Q: What does HSEsol+SOC give for a (100) film of HfTi2O (about 9 Å thick (on the ordered crystal's own axes))?
A: The calculated energy gap is 0.00 eV.

Task: estimate the DFT (PBEsol) result for SrMgPd<sub>2</sub>Ga(100) surface (space group I-4m2, #119) (8.4 Å film).
Answer: workfunction 3.63 eV

Q: What does hybrid DFT (HSE06) give for CuIn (space group I4/m)?
A: The DOS near E<sub>F</sub> (about ±0.2 eV) is 0.302 states/eV per atom.

Q: What does r2SCAN+SOC give for Pt<sub>7</sub>Sn<sub>3</sub>(100) surface (space group C2/m, #12) (22.8 Å film)?
A: The workfunction is 4.52 eV.

Task: estimate the hybrid DFT (HSE06) result for TiAs(001) surface (space group P2<sub>1</sub>3, #198) (12.5 Å film) (remark: doubtful: it includes the strain energy of another functional's geometry).
Answer: γ<sub>surf</sub> 1.21 J/m2

Task: estimate the DFT (r2SCAN) result for Hf<sub>2</sub>N(10-10) surface (space group P-3m1, #164) (8.3 Å film).
Answer: workfunction 3.70 eV

Task: estimate the hybrid DFT (HSE06) result for a neutral Pt interstitial in BaIrPtO6 (space group P312) (27-atom cell).
Answer: calculated E<sub>gap</sub> (HOMO-LUMO) 0.238 eV, net spin magnetisation per cell 5 Bohr magnetons and maximum spin magnetic moment on a single atom 0.919 Bohr magnetons

Q: What does hybrid DFT (HSE06) give for sodium substituting for strontium (NaSr) (site 2 of 2) in Sr<sub>4</sub>RuGaO<sub>8</sub> (space group Cmmm, #65) (12.5% Na) (remark: not the ground state)?
A: The calculated maximum gap around the Fermi energy is 0.938 eV, the calculated E<sub>gap</sub> (HOMO-LUMO) is 0.858 eV, the net spin magnetisation per cell is 5 Bohr magnetons and the maximum spin magnetic moment on a single atom is 1.787 Bohr magnetons.